Calculated properties

La2Ni3Ir in R-3m was studied in DFT-r2SCAN, where its energy of formation equals -0.4 eV per atom.

Within DFT-r2SCAN, α-GaAgO2 is found to have a density of 7.27 g/cm³, an energy above competing phases of -63 meV/atom and a cohesive energy of 4.27 eV/atom.

Within r2SCAN+rVV10, the (100) facet of GdSb2 in Cmce, #64 is found to have a surface energy of 0.8 J/m².

Zn15HgO16 in Cm, #8 was studied in r2SCANh, where its energy of formation equals -1.6 eV per atom.